Calculated properties

Task: estimate the HSE06 result for monoclinic scandium hafnium nitride (Sc5HfN6) (space group C2/m, no. 12).
Answer: calculated band gap 0.00 eV

Task: estimate the r2SCAN result for Ge substituting for C (3-fold site) in CsC2N5 (space group C2/c) (12.5% Ge).
Answer: lattice constant a 8.422 Å, lattice constant b 11.48 Å, lattice constant c 6.944 Å, mean distance from the doped site to its 3 nearest neighbours 1.823 Å and change in volume per atom 3.836 %

Task: estimate the HSE06 result for Cl_S (site 2 of 3) in hexagonal Mo3VS6Se2 (space group P-6m2, no. 187) (1/18 substitution) (remark: doubtful: it includes the strain energy of another functional's geometry).
Answer: substitution energy 1.42 eV

Q: What does r2SCAN+D3(BJ) give for a 2D sheet of orthorhombic BaSeS (space group Cmcm, no. 63) (thickness 1 layer)?
A: The energy of formation is -1.59 eV per atom.

Task: estimate the GAM result for a (100)-oriented surface of triclinic sodium lithium tungsten oxide (Na3LiWO5) (space group P-1, no. 2) (10.4 Å thick layer).
Answer: calculated smallest direct gap 2.288 eV

Task: estimate the r2SCAN result for Zn_Pt (site 2 of 3) in monoclinic Pt-Al compound Pt5Al (space group C2/m, no. 12) (1/30 substitution).
Answer: density of states within about 0.4 eV of the Fermi level 0.678 states/eV per atom

Task: estimate the PBEsol result for tetragonal titanium carbide (Ti2C) (space group I41/amd, no. 141).
Answer: density of states within about 0.4 eV of the Fermi level 0.521 states/eV per atom

Task: estimate the N12-SX result for the (001) spinel MnO2 surface (8.0 Å thick layer) (remark: not the ground state).
Answer: ionization potential 7.44 eV

Task: estimate the AM05 result for the (100) surface of PbSn4S5 (space group I4) (9.1 Å film).
Answer: ionization potential 4.55 eV

Task: estimate the rVV10 result for P_Se (site 5 of 5) in trigonal Ga5Al3Te3Se5 (space group P3m1, no. 156) (1/15 substitution).
Answer: substitution energy 1.20 eV

Q: What does PBEsol give for a (100)-oriented surface of orthorhombic magnesium tin nitride (MgSnN2) (space group Pna21, no. 33) (14.8 Å thick layer)?
A: The surface energy is 1.68 J/m².

Q: What does HSE06 give for the (100) surface of NaZnAsO4 (space group I-4) (10.2 Å film)?
A: The calculated smallest direct gap is 4.433 eV.

Q: What does HSE06@PBE give for cubic Mg3SiTe (space group Pm-3m, no. 221)?
A: The calculated band gap is 0.96 eV.

Task: estimate the PBEsol+D3(BJ) result for a (100)-oriented surface of monoclinic gallium aluminum phosphide (Ga2Al3P5) (space group C2, no. 5) (17.3 Å thick layer) (remark: doubtful: it includes the strain energy of another functional's geometry).
Answer: surface energy 1.86 J/m²

Task: estimate the r2SCAN+D3(BJ) result for Ba_Rb in monoclinic RbNbOBr4 (space group C2, no. 5) (1/4 substitution).
Answer: substitution energy -2.12 eV

Task: estimate the DSH result for Mg3In2Ge3N8 (space group P-4).
Answer: calculated widest gap near the Fermi level 3.115 eV and calculated gap between filled and empty levels 3.115 eV